Calculated properties

HSE06 run on o-HfO₂ (Pca2₁), Sr–vacancy complex (Sr_Hf–v_O), charge +1, spin 1/2, on the O site with 3 Hf at a mean 2.10 Å, about C1 symmetry, nucleus: O with 3 Hf at 2.07 to 2.81 Å, 1 O at 2.19 Å and 1 Sr at 2.67 Å, with the most spin (remark: this charge is never the stable one; the electron may be partly the host's own) finished: ¹⁷O HFC principal value Aii (lowest in magnitude) = 28.5 MHz, intermediate-magnitude principal value of the ¹⁷O hyperfine tensor = 30.0 MHz, principal component of A(¹⁷O) with the largest absolute value = -216 MHz, core-polarization contribution to the ¹⁷O isotropic hyperfine coupling constant = 70.3 MHz
HSE06 run on hexagonal La₂O₃, Co substituting for La (Co_La), charge +2, spin 3, about Cs symmetry, nucleus: O with 1 Co at 1.79 Å and 3 La at 2.61 to 2.77 Å, 1.79 Å from the atom with the most spin (remark: a lower, rearranged state exists) finished: ¹⁷O HFC principal value Aii (lowest in magnitude) = -7.92 MHz, intermediate-magnitude principal value of the ¹⁷O hyperfine tensor = -13.3 MHz, principal component of A(¹⁷O) with the largest absolute value = -13.8 MHz, core-polarization contribution to the ¹⁷O isotropic hyperfine coupling constant = 10.7 MHz